Relaxed structures from a DFT study of a Ge vacancy near the interface of HfO2/SiO2 on Si0.75Ge0.25(001) strained to Si

They can include metastable forms and reference structures, such as a clean host or a free molecule. Learned potentials proposed many of the starting structures, and made any amorphous part.

A periodic cell (Ge43H8Hf66O260Si200, charge +2), relaxed in HSE06:
577
Lattice="10.8885 10.8885 0 -10.8885 10.8885 0 1.0626 -0.3853 38.1647" pbc="T T T"
O 2.845 13.67 0.12
Si 2.094 7.278 0.175
O -2.581 8.156 0.17
Si -1.387 9.255 0.2
Si 4.017 9.551 0.204
Si 4.047 14.768 0.228
Si -6.62 14.902 0.216
O -2.603 19.052 0.165
Si -1.414 20.163 0.203
Si -6.897 9.501 0.27
Si 1.59 12.664 0.334
Si 1.989 17.979 0.301
O 2.827 3.268 0.386
Si -3.743 7.049 0.378
Si -3.669 17.86 0.371
Si -3.353 12.679 0.486
Si 7.535 12.714 0.542
Si -1.744 14.472 0.489
Si 1.634 2.177 0.583
Si -1.684 3.6 0.656
Si 3.776 6.088 1.275
Si 0.274 8.095 1.497
Ge 5.466 8.123 1.481
Ge -8.136 11.096 1.54
Si 0.236 19.045 1.51
Ge -5.359 8.263 1.61
Si -2.346 10.931 1.639
Si 8.52 10.938 1.649
Ge 2.811 11 1.587
Si -5.155 13.665 1.639
Si 5.675 13.679 1.623
Si 3.065 16.417 1.636
Ge -2.685 5.43 1.72
Ge -2.576 16.29 1.743
Ge 0.061 13.668 1.773
Ge 0.12 3.127 2.243
Si -1.074 6.707 2.904
Si -6.564 12.259 2.91
Si 1.506 9.516 2.952
Si -9.396 9.581 2.957
Ge -3.857 9.604 2.95
Ge 6.984 9.568 2.989
Si 4.292 12.284 2.954
Ge 1.558 15.118 2.995
Si -1.067 17.678 2.963
Si -6.567 6.839 3.095
Si -1.14 1.335 3.226
Si -4.013 4.106 3.155
Si -1.105 12.179 3.172
Si -3.931 14.974 3.152
Si 4.335 6.806 3.311
Si 0.141 5.099 4.125
Ge -2.463 8.112 4.325
Si -8.002 8.228 4.346
Si 2.825 8.188 4.401
Si -5.26 10.909 4.397
Si 5.53 10.87 4.369
Si -2.516 13.591 4.438
Ge 2.918 13.633 4.363
Si 0.196 16.393 4.441
Ge -2.508 18.997 4.351
Si -5.277 5.491 4.515
Si -10.684 10.822 4.484
Si 0.258 10.828 4.468
Ge -7.832 13.451 4.535
Si 8.244 13.554 4.452
Si -5.176 16.319 4.569
Si 1.501 6.591 5.542
Si -1.145 9.479 5.743
Si -3.893 12.235 5.744
Si 1.553 17.756 5.74
Si 1.515 1.314 5.848
Si -1.216 4.021 5.751
Si 4.253 4.127 5.823
Si -3.854 6.815 5.807
Si -6.618 9.535 5.761
Si 4.225 9.507 5.797
Si 9.695 9.498 5.781
Si 1.583 12.242 5.797
Si 6.897 12.188 5.755
Si -1.147 14.977 5.789
Si 4.232 15.001 5.786
Si -3.837 17.704 5.875
Ge 0.164 7.988 7.038
Si -2.504 5.435 7.148
Ge -2.526 10.846 7.129
Ge 8.309 10.863 7.141
Ge 5.558 13.574 7.137
Si 0.155 2.711 7.175
Ge 2.845 5.457 7.159
Si -5.24 8.176 7.154
Si 5.625 8.17 7.178
Si -7.929 10.889 7.186
Si 2.928 10.906 7.177
Ge -5.276 13.539 7.153
Si 0.204 13.6 7.159
Si -2.476 16.332 7.196
Ge 2.877 16.37 7.157
Ge 0.148 19.013 7.167
Ge -3.916 4.077 8.518
Si -6.584 6.8 8.529
Si 4.277 6.795 8.534
Ge -9.358 9.539 8.548
Si -3.897 9.513 8.55
Ge 1.528 9.462 8.461
Si -1.161 12.229 8.507
Si 9.696 12.223 8.529
Ge -3.912 14.992 8.544
Si 1.525 14.98 8.544
Si 1.505 4.068 8.551
Si -1.187 6.751 8.568
Si 6.975 9.509 8.572
Si -6.625 12.231 8.598
Si 4.255 12.232 8.595
Si -1.177 17.666 8.617
Si 2.917 2.769 9.904
Si 0.177 5.42 9.947
Si 5.59 5.441 9.937
Ge -7.938 8.146 9.949
Si -2.544 8.149 9.918
Ge 2.929 8.148 9.946
Si 8.332 8.158 9.947
Si 0.123 10.816 9.858
Si -5.213 10.884 9.934
Si 5.66 10.895 9.938
Si 11.002 10.867 9.914
Ge -2.549 13.544 9.94
Si 2.917 13.66 9.9
Si 5.61 16.326 9.925
Ge 8.328 13.561 9.951
Si 0.191 16.308 9.956
Si 1.524 1.367 11.127
Si 1.523 12.225 11.087
Si -1.213 4.085 11.281
Si -3.924 6.797 11.26
Si 1.535 6.777 11.321
Si 6.95 6.801 11.274
Si -6.536 9.531 11.282
Si -1.218 9.509 11.329
Si 4.344 9.531 11.279
Si -1.214 14.975 11.275
Si 4.286 14.977 11.346
Si 1.544 17.67 11.325
Si 4.279 4.087 11.356
Si 9.667 9.518 11.353
Si -3.91 12.203 11.395
Si 6.974 12.205 11.399
Ge 0.146 2.631 12.543
Ge -7.954 10.967 12.5
Ge 2.928 10.967 12.495
Ge 0.137 13.487 12.511
Ge -2.585 5.451 12.684
Si 2.952 5.513 12.701
Ge -5.22 8.154 12.736
Si 0.18 8.154 12.669
Ge 5.657 8.163 12.742
Ge -2.591 16.333 12.682
Si 2.961 16.398 12.697
Si 0.184 19.042 12.674
Si -2.573 10.826 12.785
Si 8.312 10.839 12.8
Si -5.253 13.595 12.757
Si 5.634 13.599 12.758
Ge 1.534 14.921 13.842
Ge 1.542 4.05 13.876
Si -9.268 9.567 13.865
Si 1.617 9.566 13.861
Si -1.173 6.825 14.061
Si -6.627 12.196 14.063
Si -1.148 12.168 14.05
Si 4.257 12.196 14.058
Si 9.746 12.178 14.06
Si -1.175 17.709 14.059
Si 4.21 6.892 14.183
Si -3.936 14.965 14.154
Si 6.957 14.968 14.152
Si 4.214 17.777 14.181
Ge -3.874 9.487 14.335
Ge 7.011 9.492 14.342
Si 2.618 2.481 15.229
Si -0.001 5.188 15.216
Si 2.609 13.367 15.218
Si -0.003 16.059 15.196
Si 0.528 0.152 15.292
Si -2.206 2.942 15.311
Si -7.652 8.752 15.34
Si 3.23 8.752 15.341
Si 0.522 11.035 15.288
Si -2.21 13.819 15.306
Si -5.067 5.736 15.449
Si 5.817 5.737 15.45
Si -5.851 10.397 15.376
Si 5.03 10.399 15.377
Si -2.65 7.802 15.628
Si 8.237 7.801 15.628
O 1.542 1.357 15.714
O 1.533 12.244 15.708
O -1.104 4.08 15.761
O -1.104 14.955 15.75
O -3.839 6.722 15.869
O 7.048 6.721 15.869
H 0.761 5.797 16.323
H 0.773 16.658 16.299
O 3.041 3.278 16.57
O -2.736 13.055 16.646
O 8.152 13.065 16.648
O 3.027 14.175 16.555
O 0.287 10.223 16.691
O 0.293 21.113 16.693
O 2.458 8.639 16.808
H -5.599 10.825 16.78
H 5.276 10.833 16.781
O 2.466 19.527 16.809
O 5.102 5.391 16.866
O 5.106 16.276 16.865
O -2.001 8.045 17.114
O -1.999 18.934 17.112
Si 1.262 9.349 17.674
Si 1.269 20.238 17.674
O -4.421 14.425 18.02
O 6.471 14.427 18.033
Si 2.577 3.363 18.119
Si -3.04 13.59 18.147
Si 2.574 14.251 18.108
O -0.852 16.785 18.148
O 1.061 3.971 18.226
O -0.857 5.896 18.156
Si 7.852 13.592 18.151
O 1.058 14.858 18.222
Si 5.307 4.63 18.272
Si 5.306 15.519 18.273
Si -1.109 7.481 18.361
O 0.319 8.235 18.361
Si -1.104 18.37 18.358
O 0.325 19.123 18.358
O -1.668 3.457 18.621
O -1.673 14.348 18.614
O -8.233 12.775 18.736
O 2.652 12.77 18.717
O 3.82 4.193 18.775
Si -0.394 4.475 18.806
O -8.935 10.253 18.823
O 1.946 10.253 18.823
O 3.818 15.076 18.767
Si -0.397 15.363 18.8
O -3.446 12.386 19.117
O 7.449 12.38 19.111
O 5.941 5.548 19.443
O -4.958 5.551 19.446
Si -8.839 11.629 19.68
Si 2.046 11.633 19.673
O -1.881 7.731 19.788
O -1.871 18.621 19.787
O 0.547 1.245 20.049
O 0.545 12.142 20.041
O -4.239 10.071 20.132
O 6.655 10.068 20.125
O -0.184 4.706 20.375
Si -3.374 11.431 20.407
Si 7.519 11.428 20.403
O -0.187 15.594 20.369
O -1.78 11.143 20.598
O 9.111 11.138 20.6
Si -4.518 5.182 20.965
O -7.974 11.455 21.024
O 2.912 11.464 21.016
Si -4.515 16.066 20.963
Si -0.515 1.019 21.218
O -3.077 4.528 21.241
Si -0.515 11.91 21.212
O -3.075 15.412 21.241
Si -1.701 7.978 21.385
Si -1.695 18.866 21.385
Hf -4.903 8.795 21.463
Hf 5.991 8.79 21.452
O -5.62 15.044 21.595
O 5.267 15.048 21.6
O -4.523 6.655 21.66
O 6.367 6.651 21.657
O 3.241 5.758 21.829
O -0.536 8.937 21.761
O -3.834 12.095 21.795
O 7.058 12.097 21.788
O 3.239 16.648 21.839
O -0.534 19.824 21.772
Hf -1.19 4.453 21.991
O -6.745 8.227 22.044
O 4.149 8.226 22.043
Hf -1.187 15.343 21.988
O -0.867 2.405 22.055
O -0.868 13.293 22.055
O -1.581 6.567 22.232
O 7.845 8.549 22.193
O -3.045 8.552 22.199
O -1.58 17.453 22.228
O 2.846 3.146 22.33
O 1.553 7.704 22.305
O 2.842 14.037 22.332
O 1.551 18.593 22.32
Si 3.879 4.368 22.356
Si 3.878 15.258 22.362
O 0.133 0.27 22.501
Si 3.011 7.187 22.531
O 0.14 11.16 22.491
Si 3.01 18.077 22.539
O -5.489 10.26 22.741
O 5.412 10.254 22.731
Hf -7.758 11.923 22.934
Hf 3.125 11.924 22.93
O 0.379 4.8 23.309
Hf 0.691 9.232 23.281
O 0.378 15.691 23.308
Hf 0.692 20.122 23.295
O 2.586 9.959 23.437
Hf -3.322 6.632 23.488
O -8.301 9.962 23.451
Hf -3.321 17.518 23.484
Hf -4.32 11.736 23.687
Hf 6.572 11.737 23.678
O -6.009 12.823 23.741
O 4.883 12.824 23.724
O 1.577 1.818 23.879
O 1.574 12.707 23.876
O 3.833 4.6 24.01
O -4.426 5.009 23.998
O 3.834 15.484 24.017
O -4.428 15.892 23.988
Hf -0.459 1.54 24.114
O -2.043 4.859 24.106
Hf -0.462 12.431 24.107
O -2.044 15.75 24.106
O 3.341 7.209 24.203
O -5.017 7.606 24.209
O 5.874 7.603 24.206
O -2.494 12.872 24.164
O 8.4 12.87 24.165
O 3.342 18.099 24.212
Hf 1.837 3.829 24.333
Hf -6.453 9.195 24.296
Hf 4.438 9.191 24.278
Hf 1.832 14.717 24.335
O 0.563 7.826 24.813
O 0.564 18.719 24.828
Hf -0.472 6.03 24.887
O -2.173 7.432 24.948
O -0.259 10.611 24.89
O 10.644 10.616 24.91
Hf -0.471 16.92 24.887
O -2.169 18.326 24.939
O 6.213 10.155 25.049
O -4.673 10.152 25.054
Hf 5.036 5.915 25.153
O -7.18 11.216 25.244
O 3.704 11.223 25.216
Hf -3.399 14.495 25.179
Hf 7.492 14.493 25.183
Hf 5.032 16.806 25.158
O 0.111 3.063 25.423
O 0.107 13.951 25.418
O 1.367 5.483 25.613
O 1.366 16.372 25.614
O -4.324 12.563 25.694
O 6.565 12.567 25.682
Hf -6.361 13.075 25.876
Hf 4.528 13.083 25.853
O 2.704 3.008 26.054
O 2.703 13.895 26.053
O -5.314 14.894 26.103
O 5.577 14.897 26.105
Hf 2.148 7.317 26.161
O -7.188 8.77 26.193
O 3.701 8.776 26.177
Hf 2.146 18.204 26.173
O -4.204 6.277 26.506
O 6.696 6.26 26.494
O 3.747 6.028 26.668
O -2.283 9.755 26.683
O 8.607 9.771 26.68
O 3.743 16.914 26.675
O -1.107 5.994 26.768
O -1.109 16.883 26.765
Hf -2.592 7.576 26.947
Hf 8.298 7.577 26.937
Hf -0.364 10.428 26.941
Hf -4.056 10.645 26.91
Hf 6.823 10.645 26.905
O 1.459 0.775 27.048
O 1.274 9.12 27.022
Hf 10.524 10.426 26.962
O 1.448 11.663 27.014
O 1.28 20.013 27.044
O -2.91 3.755 27.079
Hf -7.868 10.467 27.086
Hf 3.015 10.476 27.054
O -2.911 14.636 27.076
O -0.954 1.456 27.216
O -0.97 12.341 27.203
Hf 0.934 2.711 27.314
Hf 0.932 13.603 27.319
O -6.211 11.794 27.529
O 4.681 11.8 27.501
O -4.404 8.846 27.742
O 6.505 8.819 27.709
Hf -4.382 4.928 28.071
Hf -4.383 15.798 28.067
O 1.931 6.895 28.22
O -0.913 7.927 28.183
O 1.926 17.785 28.23
O -0.91 18.825 28.174
O 7.256 12.029 28.335
O -0.504 3.908 28.375
O -3.64 12.016 28.358
O -0.51 14.8 28.363
O 2.233 3.785 28.486
Hf -2.026 13.383 28.536
Hf 8.868 13.384 28.543
O 2.239 14.68 28.482
Hf 3.377 5.469 28.644
O -2.857 6.166 28.718
O -5.99 14.564 28.652
O 4.905 14.586 28.656
Hf 3.376 16.366 28.656
O -2.863 17.06 28.711
Hf -0.926 5.858 28.902
Hf -0.93 16.751 28.901
O -5.682 6.421 29.019
O 5.218 6.397 29.006
O -8.106 9.707 29.049
O 2.77 9.715 29.013
O -0.264 10.324 29.024
Hf 0.837 8.509 29.123
O 10.623 10.326 29.053
Hf 0.839 19.405 29.137
Hf -5.312 12.743 29.377
Hf 5.594 12.771 29.355
Hf 5.785 8.336 29.538
O 0.931 12.759 29.519
O 0.929 1.863 29.572
Hf -5.152 8.366 29.567
O -3.596 14.344 29.577
O 7.298 14.35 29.575
O 5.401 10.48 29.791
O -5.525 10.502 29.857
O -7.182 12.392 30.109
O 3.735 12.396 30.062
O 0.178 6.94 30.276
O 0.167 17.845 30.283
Hf 2.359 2.989 30.371
O 9.258 12.748 30.437
O -1.618 12.753 30.428
Hf 2.366 13.865 30.359
O 2.889 5.123 30.534
O -3.528 8.231 30.533
O 7.399 8.258 30.531
O 2.883 16.008 30.543
Hf -7.335 10.371 30.734
Hf 3.602 10.364 30.659
Hf 0.015 11.372 30.727
Hf 10.894 11.376 30.767
O -1.333 15.527 30.917
O -1.337 4.631 30.957
O 4.418 8.48 31.034
O 0.934 9.361 31.03
O -6.491 8.506 31.104
O 0.962 20.256 31.054
O -5.019 13.345 31.422
O 5.873 13.355 31.41
Hf -2.947 14.111 31.552
Hf 7.934 14.123 31.554
O 1.086 3.702 31.849
O 1.958 11.739 31.761
O 1.085 14.572 31.832
O 1.924 0.847 31.885
Si -3.169 8.416 32.093
Si 7.73 8.432 32.098
Si -0.287 15.379 32.124
O 3.541 3.409 32.216
Si -0.286 4.501 32.163
O -3.825 4.917 32.226
O 3.54 14.288 32.214
O -3.798 15.802 32.232
O -1.706 7.862 32.347
Hf 0.284 7.87 32.28
Hf 0.291 18.753 32.292
O 2.416 7.222 32.408
O -0.985 10.966 32.425
O 2.408 18.107 32.449
O -1.701 18.76 32.367
O -3.413 9.956 32.491
O 7.468 9.966 32.518
O 9.887 10.978 32.462
Hf 2.539 5.202 32.604
Hf 2.536 16.079 32.618
Si -6.049 13.485 32.678
Si 4.847 13.485 32.672
O 0.371 5.829 32.791
O 3.239 9.846 32.844
O -3.038 12.593 32.819
O 7.847 12.617 32.836
O 0.363 16.7 32.773
O -4.366 7.592 32.918
O 6.522 7.592 32.893
O -7.667 9.856 32.959
O 4.751 5.954 33.084
Hf -6.821 7.966 33.145
Hf 4.087 7.963 33.079
Si -2.446 11.126 33.08
Si 8.424 11.147 33.113
Si 2.759 11.363 33.142
O -6.649 12.042 33.127
O 4.26 12.02 33.067
O 4.744 16.848 33.123
Si -4.496 5.942 33.237
Si 6.397 5.942 33.223
O -1.087 14.458 33.234
O -1.061 3.607 33.304
Si -8.147 11.376 33.264
O -5.428 14.208 34.007
O 5.448 14.197 34.015
O 0.338 8.703 34.092
O 0.324 19.601 34.1
O 1.939 11.663 34.466
O 2.476 5.19 34.581
O -3.653 5.829 34.634
O 2.447 16.087 34.59
O -3.68 16.739 34.642
O 2.002 0.812 34.651
O -2.556 10.932 34.71
O 8.29 10.965 34.742
Si -0.855 3.456 34.948
O 3.456 7.62 34.943
Si -0.873 14.308 34.881
O 3.436 18.499 35.01
O 0.65 13.769 35.246
O 0.674 2.933 35.324
O -1.584 7.456 35.411
O -2.046 13.373 35.449
O -1.232 15.786 35.418
O -1.605 18.346 35.414
O -1.236 4.91 35.53
Si -0.086 8.12 35.516
O 3.513 13.404 35.514
O 8.861 13.391 35.479
Si -5.699 13.659 35.519
Si 5.134 13.679 35.536
Si -0.11 19.02 35.521
O 3.57 2.56 35.615
Si -2.384 6.067 35.618
Si 2.493 6.461 35.563
O -4.645 12.415 35.634
Si 1.979 12.834 35.588
Si -2.373 16.935 35.586
Si 2.455 17.337 35.603
Si 2.016 2.044 35.728
Si -3.032 12.104 35.7
Si 7.851 12.147 35.744
O 6.241 12.478 35.702
O 0.993 6.978 35.903
O 0.952 17.87 35.912
O -0.045 9.183 36.784
O -5.285 14.629 36.77
O 5.444 14.676 36.798
O -0.075 20.09 36.785
O 2.966 5.938 37.048
O -3.068 6.055 37.094
O 1.875 12.142 37.054
O -2.985 16.845 37.094
O 2.864 16.773 37.083
H -5.193 9.667 37.215
O -2.763 11.651 37.225
O 1.91 1.596 37.303
H 5.855 9.762 37.253
O 8.165 11.698 37.261
H -0.179 14.542 37.347
H -0.007 3.59 37.533
O 3.852 8.26 37.775
O -6.935 7.992 38.019
